DFT results

## bare TiN(100) surface, reaction [C6H6N]* + ZrCp(NMe2)3 → NMe2* + [C6H6N]Zr(C5H5)(NMe2)2 (ZrCp(NMe2)3 = (cyclopentadienyl)tris(dimethylamido)zirconium) at a full inhibitor layer of aniline (bound by aniline → C6H6N* + ½ H2; 4.5 per nm²), simulation cell cross-section 1.78 nm²
rev-vdW-DF2//r²SCAN+rVV10 results
remark: not checked against measurements; from a constrained structure, not a true saddle
TS energy relative to separated reactants: 5.34 eV